DFT results

When the gas-phase reaction NbH5 + NH3 → NbH4(NH2) + H2 is calculated with PBE0-D3(BJ) (remark: not checked against measurements), the heat of reaction at 298 K (ΔH, negative if exothermic) is -139.2 kJ/mol and the ΔrS(298 K, 1 bar) is -34 J/(mol K).

When the gas-phase reaction IrCp(cod) + NH3 → Ir(NH2)(cod) + CpH (cod: 1,5-cyclooctadiene) is calculated with ωB97M(2)//PBE0-D3(BJ) (remark: not checked against measurements; a species has a lower, rearranged form), the heat of reaction at 298 K (ΔH, negative if exothermic) is 250.2 kJ/mol.

We ran r2SCAN-D4//PBE0-D3(BJ) on the gas-phase reaction SiMeCl3 + HF → SiFCl3 + CH4 and found that its heat of reaction at 298 K (ΔH, negative if exothermic) is -126.1 kJ/mol.

When the gas-phase addition of Si2H6 to MoO2Br2 to form MoO(SiH3O)(SiH3)Br2 is calculated with PW6B95-D3(BJ)//ωB97X-D3(BJ) (remark: not checked against measurements), the heat of reaction ΔH at 298 K is -69.1 kJ/mol.

We ran ωB97M(2)//PBE0-D3(BJ) on the gas-phase reaction BMe2(NiPr2) → BMe2(NHiPr) + propene (remark: not checked against measurements) and found that its heat of reaction at 298 K (ΔH, negative if exothermic) is 52.0 kJ/mol.

We ran r2SCAN-D4//ωB97X-D3(BJ) on the homogeneous gas reaction in which VOCl3 and Al(CH3)3 swap ligands to yield VO(CH3)Cl2 and Al(CH3)2Cl (remark: not checked against measurements) and found that its heat of reaction ΔH at 298 K is -43.0 kJ/mol.

We ran ωB97M-V//ωB97X-D3(BJ) on the gas-phase ligand exchange GaF3 + Al(C2H5)3 → Ga(C2H5)F2 + Al(C2H5)2F (remark: not checked against measurements) and found that its heat of reaction ΔH at 298 K is -147.0 kJ/mol, its Gibbs free energy of reaction at 100 °C and 1 bar is -157.2 kJ/mol, its Gibbs free energy of reaction at 200 °C and 1 bar is -159.9 kJ/mol, its Gibbs free energy of reaction at 300 °C and 1 bar is -162.6 kJ/mol and its Gibbs free energy of reaction at 400 °C and 1 bar is -165.2 kJ/mol.

When the gas-phase reaction Hf(CH3)2Cp2 + SiH(OSiH3)3 → HfH(CH3)Cp2 + Si(CH3)(OSiH3)3 (second reactant: a molecular model of a hydride; surface modeled: silica) is calculated with r2SCAN-D4//ωB97X-D3(BJ) (remark: not checked against measurements), the heat of reaction ΔH at 298 K is -30.2 kJ/mol.

When the protonolysis reaction PtCl2(CO)2(g) + CH3OH(g) → Pt(CH3O)Cl(CO)2(g) + HCl(g) is calculated with ωB97M-V//ωB97X-D3(BJ) (remark: this method missed its lab check on transition metals' reaction enthalpies), the heat of reaction ΔH at 298 K is 74.9 kJ/mol, the Gibbs free energy of reaction at 100 °C and 1 bar is 82.9 kJ/mol, the Gibbs free energy of reaction at 200 °C and 1 bar is 85.1 kJ/mol, the Gibbs free energy of reaction at 300 °C and 1 bar is 87.1 kJ/mol and the Gibbs free energy of reaction at 400 °C and 1 bar is 89.1 kJ/mol.

We ran ωB97M-V//ωB97X-D3(BJ) on the gas-phase reaction MoOF4 + Si(OH)(CH3)(OSiH3)2 → Mo(OSi(CH3)(OSiH3)2)(OH)F4 (second reactant: a molecular model of a silanol beside a methyl; surface modeled: a low-k organosilicate) (remark: not checked against measurements) and found that its heat of reaction ΔH at 298 K is 8.7 kJ/mol, its Gibbs free energy of reaction at 100 °C and 1 bar is 81.0 kJ/mol, its Gibbs free energy of reaction at 200 °C and 1 bar is 100.5 kJ/mol, its Gibbs free energy of reaction at 300 °C and 1 bar is 119.7 kJ/mol and its Gibbs free energy of reaction at 400 °C and 1 bar is 138.7 kJ/mol.

We ran ωB97M-V//PBE0-D3(BJ) on the gas-phase reaction W(NEtMe)6 + H2O → W(NEtMe)5(OH) + HNEtMe (remark: not checked against measurements) and found that its heat of reaction at 298 K (ΔH, negative if exothermic) is -49.4 kJ/mol, its free energy change ΔG for the reaction at 298 K, 1 bar is -68 kJ/mol, its free energy change ΔG for the reaction at 500 K, 1 bar is -79 kJ/mol and its free energy change ΔG for the reaction at 700 K, 1 bar is -90 kJ/mol.

We ran r2SCAN-D4//ωB97X-D3(BJ) (ωB97X-V for some structures) on the gas-phase reaction MoOF4 + cyclo[NHSiH2NHSiH2] → Mo(cyclo[NSiH2NHSiH2])(OH)F4 (second reactant: a molecular model of a silazane ring of two Si; surface modeled: silicon nitride) (remark: not checked against measurements; a structure keeps a stray imaginary mode) and found that its heat of reaction ΔH at 298 K is 19.9 kJ/mol.

We ran ωB97M-V//ωB97X-D3(BJ) on the protonolysis reaction MoCl4(g) + HI(g) → MoCl3I(g) + HCl(g) (remark: this method missed its lab check on transition metals' reaction enthalpies) and found that its heat of reaction ΔH at 298 K is -4.1 kJ/mol, its Gibbs free energy of reaction at 100 °C and 1 bar is -6.3 kJ/mol, its Gibbs free energy of reaction at 200 °C and 1 bar is -6.7 kJ/mol, its Gibbs free energy of reaction at 300 °C and 1 bar is -7.1 kJ/mol and its Gibbs free energy of reaction at 400 °C and 1 bar is -7.4 kJ/mol.

We ran r2SCAN-D4//ωB97X-D3(BJ) on the gas-phase ligand exchange HfI4 + AlH3 → HfHI3 + AlH2I (remark: not checked against measurements) and found that its heat of reaction ΔH at 298 K is 38.3 kJ/mol.

When the gas-phase reaction Al(CH3CH(CH2)CH3)Cl2 → Al(CH3CHCH2)Cl2 + CH3 is calculated with r2SCAN-D4//PBE0-D3(BJ) (remark: not checked against measurements), the ΔH_rxn at 298 K is 290.9 kJ/mol.

We ran ωB97M-V//ωB97X-D3(BJ) on the homogeneous gas reaction in which MoI4 and AlCl3 swap ligands to yield MoClI3 and AlCl2I (remark: not checked against measurements) and found that its heat of reaction ΔH at 298 K is 17.0 kJ/mol, its Gibbs free energy of reaction at 100 °C and 1 bar is 7.1 kJ/mol, its Gibbs free energy of reaction at 200 °C and 1 bar is 4.3 kJ/mol, its Gibbs free energy of reaction at 300 °C and 1 bar is 1.6 kJ/mol and its Gibbs free energy of reaction at 400 °C and 1 bar is -1.2 kJ/mol.